Ce2SnAt2 (space group R-3m); r2SCAN+rVV10; net magnetic moment μ 0.0 Bohr magnetons per atom
BaRh2Sn (space group P63/mmc); r²SCAN; zz component of the Sn electric-field-gradient tensor in its principal axis system 19.6 ×10²¹ V/m²; (Vxx − Vyy)/Vzz at the Sn site 0.00
K4InNp3S8 (space group R-3m); r2SCAN+rVV10; on-site magnetic moment m_In 0.05 μB; on-site magnetic moment m_Np 3.62 μB
KV(SO4)2 (space group C2/m); r2SCAN+U; band-gap shift per unit pressure 4.7 meV/GPa; theoretical dE_g/d ln V -0.15 eV; theoretical aV (lowest direct gap) -0.12 eV; logarithmic derivative of the magnetic moment with respect to volume 0.03; modulus of hydrostatic compression 31.4 GPa
Sr3PdAs4 (space group Immm); r2SCAN+rVV10; Drude plasma energy ħΩ_p 1.60 eV; Fermi velocity vF (rms) 3.80 ×10⁵ m/s; ρ0λ product 80.2 ×10⁻¹⁶ Ω m²; ωp,min 0.91 eV; Drude plasma energy (maximum over directions) 2.22 eV; resistivity–mean free path product along the best axis 49.1 ×10⁻¹⁶ Ω m²
Zr6PdZn (space group I4/mmm); r²SCAN; hyperbolic window width 0.00 eV; average interband contribution to Im(ε) in the 800–2500 nm range 55
LiSr2(CN2)I3 (space group Fd-3m); r2SCAN with spin–orbit coupling; SOC-induced valence-band spin splitting 0.00 meV; linear-in-k valence-band spin-splitting parameter 0.00 eV Å; spin-orbit-induced spin splitting in the conduction band 0.00 meV; SOC-induced spin-splitting parameter α (conduction band) 0.00 eV Å
Rh4Ge3Sb (space group Pm); r²SCAN; elastic constant C44 76.9 GPa; elastic constant C55 84.0 GPa; elastic constant C66 95.0 GPa; elastic constant C15 -4.6 GPa; elastic constant C25 -4.1 GPa; elastic constant C35 9.9 GPa
C10H4O2S4 (space group P-1); r2SCAN+rVV10; CBM effective mass 3.50 m₀
ScSbO3 (space group R3m); r²SCAN; formation energy -2.6 eV per atom
Cs2NiBrCl6 (space group I4/mmm); r2SCAN+U+rVV10; theoretical minimum direct band gap 0.43 eV
Sr2PtAu (space group P21/m); r²SCAN; Sr 4d partial density of states at the Fermi level per eV per Sr atom 0.37; Pt 5d partial density of states at the Fermi level per eV per Pt atom 0.11; Au 5d partial density of states at the Fermi level per eV per Au atom 0.031
Ti3TaRh2 (space group P4/mmm); r²SCAN; ρλ product along the least favorable axis 39.5 ×10⁻¹⁶ Ω m²
Ti3Ir2Pd (space group P4/mmm); r²SCAN; imaginary part of the interband dielectric function at 3 eV 19; imaginary part of the interband dielectric function at 5 eV 13
NaCr2MoF8 (space group C2/m); HSE06; theoretical minimum direct band gap 3.50 eV
WGe2 (space group I4/mmm); r²SCAN; zz component of the W electric-field-gradient tensor in its principal axis system -7.63 ×10²¹ V/m²; (Vxx − Vyy)/Vzz at the W site 0.00; zz component of the Ge electric-field-gradient tensor in its principal axis system -0.33 ×10²¹ V/m²; (Vxx − Vyy)/Vzz at the Ge site 0.00; Ge quadrupolar coupling magnitude 1.57 MHz; maximum germanium nuclear quadrupole resonance (NQR) frequency 0.262 MHz
Dy2Co2Al (space group Immm); r²SCAN; ρλ product along the least favorable axis 24.0 ×10⁻¹⁶ Ω m²
MnTi3S8 (space group R-3m); r2SCAN+rVV10; average volume of manganese atoms by Bader partitioning 9.0 Å³; average volume of titanium atoms by Bader partitioning 8.6 Å³; average volume of sulfur atoms by Bader partitioning 25.0 Å³
NdRh3Si2 (space group Imma); r²SCAN; formation energy -1.1 eV per atom
Na2CaUF8 (space group I-4m2); r2SCAN+U shifted to the HSE06 gap; photon energy at which the direct absorption coefficient reaches 1 μm⁻¹ 6.70 eV; theoretical offset of the absorption onset above the band gap 3.18 eV; photon energy at which the direct absorption coefficient reaches 10 μm⁻¹ 6.86 eV; optical absorption coefficient for vertical transitions at a wavelength of 589 nm 0.00 per μm; theoretical maximum power conversion efficiency of a 0.5 μm thick solar cell from direct absorption 0.1 %
C20H14F4I2N4O2 (space group P-1); r2SCAN+rVV10; mean atoms-in-molecules (AIM) charge on C 0.40 e; mean atoms-in-molecules (AIM) charge on H 0.13 e; mean atoms-in-molecules (AIM) charge on O -1.25 e; mean atoms-in-molecules (AIM) charge on N -1.32 e; mean atoms-in-molecules (AIM) charge on I 0.29 e; mean atoms-in-molecules (AIM) charge on F -0.68 e
KTiBr3 (space group P1); r2SCAN+U+rVV10; conduction-band effective mass along a 27 m₀
Mn3Cr2Nb(PO4)6 (space group P1); HSE06; magnitude of the largest Mn magnetic moment within atomic spheres 4.14 μB; magnitude of the largest Cr magnetic moment within atomic spheres 2.52 μB
NiCu6Ga (space group I4/mmm); r²SCAN; n(Ni 3d) per atom summed over filled states 9.0; DOS-weighted average of E − EF over occupied Ni 3d states -1.68 eV; n(Cu 3d) per atom summed over filled states 9.8; DOS-weighted average of E − EF over occupied Cu 3d states -3.08 eV; n(Ga 4s) per atom summed over filled states 1.3; DOS-weighted average of E − EF over occupied Ga 4s states -7.33 eV
Mg4Pd7Ga6 (space group Im-3m); r²SCAN; average volume of magnesium atoms by Bader partitioning 6.1 Å³; average volume of palladium atoms by Bader partitioning 21.1 Å³; average volume of gallium atoms by Bader partitioning 17.0 Å³
LaZnIn4 (space group P21/m); r²SCAN; Zn quadrupolar coupling magnitude 1.83 MHz; maximum zinc nuclear quadrupole resonance (NQR) frequency 0.547 MHz
SrCu3Se3 (space group P63/m); r²SCAN; formation energy -0.7 eV per atom
NiMnN2 (space group I-42d); r²SCAN; on-site magnetic moment m_Ni -1.15 μB; on-site magnetic moment m_Mn 2.27 μB; on-site magnetic moment m_N -0.23 μB
C13H13ClCuN2O2 (space group P-1); HSE06; magnitude of the largest Cu magnetic moment within atomic spheres 0.70 μB
Nb4Co2C (space group Fd-3m); r²SCAN; on-site magnetic moment m_Co 1.52 μB
LaPd6Te2 (space group I4mm); r²SCAN; average volume per atom 20 Å³/atom
YZrZn17 (space group R3m); r²SCAN; average interband contribution to Im(ε) in the 800–2500 nm range 44